Calculated properties

| compound | system | functional | remark | result |
|---|---|---|---|---|
| bare Cu(110) | ordered monolayer of the phosphonic acid C18H39O3P (R-PO(OH)2 → RPO3H* + ½ H2, R = octadecyl), 4.46 molecules per nm², 2 per cell | optB88-vdW on rev-vdW-DF2 geometries | not checked against measurements; noisy by about 0.05 eV | Φ_bare 4.75 eV |
| amorphous oxide with a metal composition of In:Ga:Zn = 2:1:2 | O atom (bonded to 2 In, 1 Ga and 1 Zn; 3.22 Å from the defect) at an O vacancy (charge +2; the missing O was bonded to 1 In, 1 Ga and 2 Zn; nearest metals Ga at 2.1 Å, Zn at 2.4 Å, In at 2.6 Å, Zn at 2.8 Å and In at 3.1 Å) | HSE06 on r²SCAN geometries | such values missed their lab check; a learned potential made the glass; includes a lasting rearrangement of the glass; the sign means little, as η is near 1 | C_Q (e²qQ/h) of ¹⁷O 1.58 MHz |
| polar orthorhombic (Pca21) Hf0.5Zr0.5O2 with Sr on 3.12% of the cation sites and compensating vacancies on 1.56% of the O sites | on a (111) polar-phase template at -3% epitaxial strain, in its own energetically favored orientation, one Zr16Hf15SrO63 quasirandom configuration | r²SCAN+rVV10 | not checked against measurements | calculated electronic band gap (counting any defect levels) 4.08 eV |
| a bilayer of WSSe (S-W-Se from the bottom) on WSSe (Se-W-S from the bottom) in AbA BcB stacking | under a vertical pressure of 8 GPa, sites lettered from the bottom, anions in capitals | rev-vdW-DF2 with spin-orbit coupling | not checked against measurements | K-point splitting of the top two valence bands 182 meV; average electrostatic potential at the top-layer atoms relative to the bottom-layer atoms -160.7 mV |
| O_i near the a-ZrO2/a-Al2O3 interface | a-Al2O3 side, 0.9 Å from interface 1, nearest neighbors 2 Al and 1 Zr (q = +2), 3 Al (q = -2) | TASK | one site in one model; the defect moves or rebonds away from this site; the same calculation in HSE06 missed its lab check | +2/0 CTL referenced to the VBM of amorphous ZrO2 0.52 eV |
| gaseous GaH3(py) | name: trihydrido(pyridine)gallium | binary-encounter-Bethe (BEB) theory on G0W0 levels//ωB97X-D3(BJ) | this method missed its lab check | maximum total electron ionization cross section σ_max 17.3 Å² |
| single Cu adatom at a square-microfacet (A-type) step on the Mg(0001) surface | - | transition-state theory on RPBE with r²SCAN+rVV10's prefactor | the same calculation in r2SCAN+rVV10 missed its lab check on barriers; the adatom is metastable, as it's lower once it enters or rearranges the surface | per-path rate constant for hopping along the foot of the step at 25 °C 88000 s⁻¹; per-path rate constant for hopping along the foot of the step at 100 °C 3e+06 s⁻¹; per-path rate constant for hopping along the foot of the step at 250 °C 1.7e+08 s⁻¹; per-path rate constant for hopping along the foot of the step at 400 °C 1.5e+09 s⁻¹ |
| (110) MgF2 surface | ligand transfer F* + SiCl3(CH3) → Cl* + SiFCl2(CH3), which hands Cl to a top Mg atom (originally bonded to 5 F), in-plane supercell area: 1.58 nm2 | r²SCAN+rVV10 | not checked against measurements | reactant adsorption energy before reaction (negative means binding) -0.94 eV; reaction energy before product desorption, relative to the separated reactants -0.69 eV |